gas-phase reaction AsH2(NEt2) → AsH2(NHEt) + C2H4; ωB97M(2)//PBE0-D3(BJ) (remark: not checked against measurements); activation enthalpy at 298 K (one step) 271.1 kJ/mol
gas-phase reaction SnH3Me → SnH2 + CH4; ωB97M-V//PBE0-D3(BJ) (remark: not checked against measurements); activation enthalpy at 298 K (one step) 239.5 kJ/mol; Gibbs energy of activation at 298 K and 1 bar (one step) 236 kJ/mol; Gibbs energy of activation at 500 K and 1 bar (one step) 233 kJ/mol; Gibbs energy of activation at 700 K and 1 bar (one step) 232 kJ/mol
gas-phase reaction BiH2Cl → BiH + HCl; ωB97M-V (remark: not checked against measurements; the products need a change of spin); activation enthalpy at 298 K (one step) 143.3 kJ/mol; Gibbs energy of activation at 298 K and 1 bar (one step) 141 kJ/mol; Gibbs energy of activation at 500 K and 1 bar (one step) 140 kJ/mol; Gibbs energy of activation at 700 K and 1 bar (one step) 139 kJ/mol; activation entropy at 298 K and 1 bar (one step) 8 J/(mol K)
gas-phase reaction Ru(C2H5)Cp(CO)2 + cyclo[OSiH2OSiH2OSiH2OSiH2] → Ru(OSiH2OSiH2OSiH2OSiH2CH2CH3)Cp(CO)2, second reactant: a molecular model of a siloxane ring of four Si; surface modeled: silica; PBE0-D3(BJ)//ωB97X-D3(BJ) (remark: not checked against measurements; part of the path wasn't followed, so the barrier may be higher); activation enthalpy at 298 K (from separated reactants, singlet path) 237.5 kJ/mol
the gas-phase reaction Si(NiPr2)(OMe)3 → Si(NHiPr)(OMe)3 + propene; ωB97M-V//PBE0-D3(BJ) (remark: not checked against measurements); activation enthalpy at 298 K (one step) 290.3 kJ/mol; Gibbs energy of activation at 298 K and 1 bar (one step) 293 kJ/mol; Gibbs energy of activation at 500 K and 1 bar (one step) 294 kJ/mol; Gibbs energy of activation at 700 K and 1 bar (one step) 294 kJ/mol
the gas-phase reaction SiH3N(C(CH3)(NCH3))(CH3) → SiHN(C(CH3)(NCH3))(CH3) + H2; r2SCAN-D4//PBE0-D3(BJ) (remark: the same calculation in ωB97M-V missed its lab check on main-group barriers); activation enthalpy at 298 K (one step) 212.7 kJ/mol
the gas-phase reaction NH3 + Si(CH3)(OSiH3)3 → CH4 + Si(NH2)(OSiH3)3, second reactant: a molecular model of a methyl; surface modeled: a low-k organosilicate; PBE0-D3(BJ)//ωB97X-D3(BJ) (remark: not checked against measurements); activation enthalpy at 298 K (from separated reactants, singlet path) 194.0 kJ/mol
SiCl₄ + SiCl₂ → Si₂Cl₆ (insertion, gas phase); CCSD(T)//ωB97X-D3(BJ) (remark: the same calculation in ωB97M-V missed its lab check on activation energies); activation enthalpy at 298 K (from separated reactants, singlet path) 60.9 kJ/mol
gas-phase silylation reaction NiCl₂ + SiH₄ → Ni(SiH₃)Cl + HCl; PBE0-D3(BJ)//ωB97X-D3(BJ) (remark: not checked against measurements; the saddle lies below the separated products); activation enthalpy at 298 K (from separated reactants, triplet path) 87.4 kJ/mol
gas-phase reaction W(NEt2)6 + H2O → W(NEt2)5(OH) + HNEt2; r2SCAN-D4//PBE0-D3(BJ) (remark: not checked against measurements; the barrier from the reactants' complex may be much higher); activation enthalpy at 298 K (one step, from separated reactants) 212.5 kJ/mol
gas-phase reaction HfCl3(NHtBu) → HfCl3(NH2) + Me2C=CH2; PBE0-D3(BJ) (remark: not checked against measurements); activation enthalpy at 298 K (one step) 260.8 kJ/mol; activation entropy at 298 K and 1 bar (one step) 17 J/(mol K)
the gas-phase addition MoO2Cl2 + SiH4 → Mo(SiH3O)(OH)Cl2; CCSD(T)//ωB97X-D3(BJ) (remark: not checked against measurements; its basis overbinds saddles with such heavy atoms, so the barrier is probably too low); activation enthalpy at 298 K (from separated reactants, singlet path) 164.7 kJ/mol
gas-phase reaction Be(OEt)2 → Be(OH)(OEt) + C2H4; ωB97M-V//PBE0-D3(BJ) (remark: not checked against measurements); activation enthalpy at 298 K (one step) 267.8 kJ/mol; Gibbs energy of activation at 298 K and 1 bar (one step) 267 kJ/mol; Gibbs energy of activation at 500 K and 1 bar (one step) 266 kJ/mol; Gibbs energy of activation at 700 K and 1 bar (one step) 264 kJ/mol
abstraction reaction SiH₃N(CH₃)₂ + OH → SiH₂N(CH₃)₂ + H₂O in the gas phase; CCSD(T)//ωB97X-D3(BJ) (remark: the same calculation in ωB97M-V missed its lab check on activation energies); activation enthalpy at 298 K (from separated reactants, doublet path) -1.5 kJ/mol
gas-phase reaction TiCp(OMe)3 → TiCpH(OMe)2 + HCHO; CCSD(T)//PBE0-D3(BJ) (remark: not checked against measurements); activation enthalpy at 298 K (one step) 224.5 kJ/mol
gas-phase reaction SiH2F2 → SiF2 + H2; r2SCAN+rVV10//PBE0-D3(BJ) (remark: the same calculation in ωB97M-V missed its lab check on main-group barriers); activation enthalpy at 298 K (one step) 336.0 kJ/mol
the gas-phase abstraction SiH3N(CH3)2 + H → SiH2N(CH3)2 + H2; ωB97M-V//ωB97X-D3(BJ) (remark: this method missed its lab check on activation energies); activation enthalpy at 298 K (from separated reactants, doublet path) 9.3 kJ/mol
gas-phase reaction GeI4 + H2S → GeI3(SH) + HI; PBE0-D3(BJ) (remark: not checked against measurements; the barrier from the reactants' complex may be much higher); activation enthalpy at 298 K (one step, from separated reactants) 110.5 kJ/mol; activation entropy at 298 K and 1 bar (one step, from separated reactants) -136 J/(mol K)
gas-phase reaction SiH3(NEtMe) → SiH3(NHMe) + C2H4; ωB97M-V//PBE0-D3(BJ) (remark: not checked against measurements); activation enthalpy at 298 K (one step) 286.8 kJ/mol; Gibbs energy of activation at 298 K and 1 bar (one step) 288 kJ/mol; Gibbs energy of activation at 500 K and 1 bar (one step) 289 kJ/mol; Gibbs energy of activation at 700 K and 1 bar (one step) 289 kJ/mol
homogeneous gas-phase protolytic reaction between CrO₂Cl₂ and HCOOH producing CrO₂(HCOO)Cl and HCl; PBE0-D3(BJ)//ωB97X-D3(BJ) (remark: the same calculation in ωB97M-V missed its lab check on activation energies); activation enthalpy at 298 K (from separated reactants, singlet path) 54.2 kJ/mol
gas-phase reaction WO2F2 + H2 → WO2HF + HF; ωB97M-V//PBE0-D3(BJ) (remark: not checked against measurements); activation enthalpy at 298 K (one step, from separated reactants) 139.3 kJ/mol; Gibbs energy of activation at 298 K and 1 bar (one step, from separated reactants) 173 kJ/mol; Gibbs energy of activation at 500 K and 1 bar (one step, from separated reactants) 198 kJ/mol; Gibbs energy of activation at 700 K and 1 bar (one step, from separated reactants) 223 kJ/mol
gas-phase reaction Li(OMe) → LiH + HCHO; r2SCAN-D4//PBE0-D3(BJ) (remark: not checked against measurements; the saddle lies below the separated products); activation enthalpy at 298 K (one step) 167.1 kJ/mol
gas-phase reaction TiCp2(OtBu)2 → TiCp2(OH)(OtBu) + Me2C=CH2; r2SCAN-D4//PBE0-D3(BJ) (remark: not checked against measurements); activation enthalpy at 298 K (one step) 209.4 kJ/mol
gas-phase reaction TaF4(NEtMe) → TaHF4 + MeN=CHMe; CCSD(T)//PBE0-D3(BJ) (remark: not checked against measurements; the saddle lies below the separated products); activation enthalpy at 298 K (one step) 168.0 kJ/mol